Computed values

Crystal & Symmetry & Case & Functional & Remark & Surface energy σ [J/m²] \\
\hline
rhombohedral HfW$_{4}$C$_{5}$ (01$\bar{1}$5) surface & R$\bar{3}$m, No. 166 & - & DFT-r2SCAN & - & 3.01 \\
orthorhombic TaNbW$_{2}$S$_{8}$ (010) surface & Pmm2, No. 25 & - & r²SCAN+D4 & - & 0.17 \\
Co8Si & I4/mmm & (211) surface & DFT-r2SCAN & - & 2.42 \\
trigonal Cr$_{2}$Te$_{3}$ (11$\bar{2}$0) surface & P$\bar{3}$1c, No. 163 & - & DFT-r2SCAN & - & 0.59 \\
monoclinic K$_{3}$BI$_{6}$ (001) surface & C2/m, No. 12 & - & DFT-r2SCAN & - & 0.02 \\
tetragonal La$_{2}$ZnO$_{2}$ (105) surface & I4/mmm, No. 139 & - & DFT-r2SCAN & - & 0.71 \\
monoclinic BaSr$_{3}$Ag$_{4}$Bi$_{4}$ (311) surface & C2/m, No. 12 & - & r²SCAN+rVV10 & - & 0.74 \\
orthorhombic Co$_{2}$Rh (101) surface & Pnma, No. 62 & - & DFT-PBEsol & - & 2.53 \\
monoclinic CaB$_{3}$O$_{4}$(OH)$_{3}$ (100) surface & P2$_{1}$/c, No. 14 & - & DFT-r2SCAN & - & 0.71 \\
orthorhombic NdMo$_{2}$O$_{7}$ (100) surface & Pnma, No. 62 & - & DFT-r2SCAN & - & 0.08 \\
rhombohedral Ba$_{2}$Sr$_{2}$MnFeTaWO$_{12}$ (01$\bar{1}$2) surface & R3, No. 146 & - & DFT-r2SCAN & may be polar & 1.09 \\
orthorhombic Fr$_{2}$Nd$_{2}$MgCdPo$_{6}$ (013) surface & Amm2, No. 38 & - & DFT-r2SCAN & - & 0.26 \\
FeF3 & Pmma & (001) surface & DFT-r2SCAN & may be polar & 0.86 \\
LaHg2 & P6/mmm & (10-11) surface & DFT-r2SCAN & - & 0.72 \\
orthorhombic ScAsS (211) surface & Pnma, No. 62 & - & DFT-r2SCAN & - & 0.64 \\
LiCdZnInTe4 & I-4 & (102) surface & DFT-r2SCAN & - & 0.33 \\
LiSi2N3 & Cc & (13-3) surface & DFT-r2SCAN & - & 2.28 \\
monoclinic LiFeP$_{2}$O$_{7}$ (110) surface & C2, No. 5 & - & r²SCAN+U & may be polar & 1.04 \\
trigonal Co$_{15}$Ni$_{2}$Pd (10$\bar{1}$0) surface & P$\bar{3}$1m, No. 162 & - & DFT-r2SCAN & - & 2.32 \\
cubic AlVO$_{4}$ (011) surface & F$\bar{4}$3m, No. 216 & - & DFT-r2SCAN & - & 0.82 \\
FeGe2 & I4/mcm & (110) surface & DFT-r2SCAN & - & 1.13 \\
scheelite-type ZrGeO$_{4}$ (114) surface & - & - & DFT-r2SCAN & - & 1.32 \\
orthorhombic CuSi$_{2}$N$_{3}$ (312) surface & Imm2, No. 44 & - & DFT-r2SCAN & - & 2.23 \\
hexagonal HfTa$_{2}$W$_{2}$B$_{4}$C$_{3}$ (10$\bar{1}$3) surface & P$\bar{6}$m2, No. 187 & - & DFT-PBEsol & - & 3.35 \\
HgZn2In4Se9 & P1 & (001) surface & r²SCAN+rVV10 & - & 0.56 \\
tetragonal Sc$_{2}$Au$_{4}$ZnAl (312) surface & P4/mmm, No. 123 & - & DFT-r2SCAN & - & 1.24 \\
tetragonal Sr$_{2}$InO$_{3}$I (001) surface & P4/nmm, No. 129 & - & r²SCAN+rVV10 & - & 0.13 \\
Bi2Be3Cl12 & Amm2 & (201) surface & r²SCAN+rVV10 & perhaps lowered by a distortion & 0.21 \\
MgZnSe2 & P3m1 & (11-20) surface & DFT-r2SCAN & - & 0.44 \\
tetragonal LaCo$_{9}$Si$_{4}$ (101) surface & I4/mcm, No. 140 & - & DFT-PBEsol & - & 2.48 \\
orthorhombic Ag$_{2}$CdGeS$_{4}$ (110) surface & Pmn2$_{1}$, No. 31 & - & DFT-r2SCAN & - & 0.28 \\
rhombohedral Sr$_{7}$Sc$_{6}$TiO$_{18}$ (02$\bar{2}$1) surface & R$\bar{3}$, No. 148 & - & DFT-r2SCAN & may be polar & 1.23 \\